DFT results

According to DFT-HSE06, YAl3O6(100) [C2/c] (slab thickness = 9.6 Å) has a mean distance to the nearest neighbour of 1.775 Å, a distance between the film's outermost nuclei of 8.542 Å and a shortest distance between two atoms of 1.654 Å.
According to r²SCAN+SOC, V_{Cu}^× (4-fold site) in La2Cu3Ga4Ge [P-4m2] (40 atoms per supercell) has a density of states within about 0.4 eV of the Fermi level of 0.380 states/eV per atom.
According to r²SCAN+D3(BJ), a nanosheet of NbMoS3Se [Cm] (1-layer slab) has an electron affinity of 5.84 eV.
According to HSEsol, ScBiSe3 [P21/m] has a computed band gap of 1.51 eV.
At the HISS level, V_{Sr}^× (12-fold site) in Sr3Pd4Sb4 [Immm] (33 atoms per supercell) shows a density of states within about 0.4 eV of the Fermi level of 0.405 states/eV per atom.
At the DFT-r2SCAN level, Sr2CN2F2(10-11) [P-3m1] (slab thickness = 9.6 Å) shows a computed smallest direct gap of 3.975 eV.
At the DFT-r2SCAN level, As substituting for Sn in SnTe3 [P4/mmm] (1 in 8) shows a substitution energy of 1.16 eV.
At the DFT-HSE06 level, LaFe2PN(100) [Cmcm] (slab thickness = 7.5 Å) shows a computed band gap of 0.00 eV.
According to r²SCAN+D3(BJ), V_{Ga}^× (site 2 of 3) in MgY4Ga3 [P4/mmm] (32 atoms per supercell) has a density of states within about 0.4 eV of the Fermi level of 0.625 states/eV per atom.
At the DFT-r2SCAN level, V_{Ni}^× in Mg2NiAg [Fm-3m] (32-atom simulation cell, with respect to the elemental phases) shows a formation energy of 0.08 eV.
At the r²SCAN+SOC level, the (11-20) surface of BaRhCu2 [R-3m] (8.5 Å film) (remark: doubtful: it includes the strain energy of another functional's geometry) shows a surface energy of 1.11 J/m².
At the DFT-r2SCAN level, InAl8 [I4/mmm] shows a lattice constant a of 8.746 Å and a lattice constant c of 4.006 Å.
At the DFT-HSE06 level, PdCu8(100) [I4/mmm] (slab thickness = 11.5 Å) (remark: doubtful) shows a work function of 4.34 eV.
At the HSE12 level, V_{N}^× (site 3 of 6) in TaW3Mo2N6 [P3m1] (48 atoms per supercell) shows a density of states within about 0.4 eV of the Fermi level of 0.442 states/eV per atom.
According to DFT-HSE06, Hf7Ta [Im-3m] has a formation energy of 0.30 eV per atom.
At the DFT-PBEsol level, PrAu2Si2 [I4/mmm] shows a spin polarisation near the Fermi level of 83.56 % and a largest spin moment on one atom of 2.073 μB.
At the DFT-r2SCAN level, BeZnSe2(010) [Pmc21] (slab thickness = 19.8 Å) shows an electron affinity of 2.94 eV.
According to optB88-vdW, Mg_{Ba} (site 1 of 2) in BaTiO3 [C2221] (1 in every 6 substituted) (remark: doubtful: it includes the strain energy of another functional's geometry) has a substitution energy of 2.65 eV.
According to DFT-r2SCAN, Ge_{Sb} in Zr5RuSb3 [P63/mcm] (1 in every 12 substituted) has a substitution energy of -0.10 eV.
According to DFT-r2SCAN, Ga3NP2(100) [I-4m2] (slab thickness = 3.6 Å) has a share of 589 nm light that the free film absorbs of 0.419 % and a share of 193 nm light that the free film absorbs of 6.721 %.
At the HISS+SOC level, SrSnF6 [Fm-3m] shows a computed band gap of 9.31 eV.
According to DFT-HSE06, Pt2GaSi(001) [P21/m] (slab thickness = 6.2 Å) has a density of states within about 0.2 eV of the Fermi level of 0.283 states/eV per atom.
According to r²SCAN+rVV10, Sn_{Co} in CsCl-type CoSi (1 in every 16 substituted) (remark: doubtful: the cells may differ in a second way, such as a distortion that only some of them made, so their differences needn't come from the stated change) has a density of states within about 0.4 eV of the Fermi level of 0.369 states/eV per atom, a spin polarisation near the Fermi level of 1.60 %, a net spin moment of the cell of 1.459 μB and a largest spin moment on one atom of 0.776 μB.
According to DFT (LDA), ordered Zr0.4Ti0.6C(010) [Immm] (slab thickness = 8.9 Å) has a work function of 4.49 eV.
According to PBEsol+DMFT, As_{Fe}^× in SrFeRhAs2 [I-4m2] (25 atoms per supercell) has a largest lasting moment of a d shell in the paramagnet of 0.548 μB and a largest instantaneous moment of a d shell of 1.865 μB.
At the HISS level, Rh_{S} (site 1 of 3) in Cu2C3S3 [P-1] (1 in every 12 substituted) shows a density of states within about 0.4 eV of the Fermi level of 0.181 states/eV per atom.
At the DFT-PBEsol level, RhPt3Sb8 [R-3] shows a density of states within about 0.4 eV of the Fermi level of 0.374 states/eV per atom.
At the TASK level, CuAg3Cd2Ge2S4Se4 [C2] shows a hole mass (harmonic mean over directions) of 0.528 m_e.
At the r²SCAN+SOC level, RhSn2(111) [Fm-3m] (slab thickness = 10.9 Å) shows a density of states within about 0.2 eV of the Fermi level of 0.577 states/eV per atom.
According to PET-MAD-S 1.6 (machine-learned potential), AgBiF4 [P4/mmm] has an elastic constant C44 of 19.47 GPa, a Poisson's ratio (Hill average) of 0.335, a longitudinal speed of sound in a polycrystal of 4.111 km/s, a transverse speed of sound in a polycrystal of 2.046 km/s and an elastic Debye temperature of 276.1 K.
According to DFT (LDA), Ir_{Pt} in CoPtCu2 [P4mm] (1 in every 8 substituted) (remark: doubtful: it includes the strain energy of another functional's geometry) has a substitution energy of 0.50 eV.
According to r²SCAN+SOC, Zr_{La} (next to 3 Rh) in La8Rh3Co [R-3m] (1 in every 16 substituted) has a density of states within about 0.4 eV of the Fermi level of 0.977 states/eV per atom.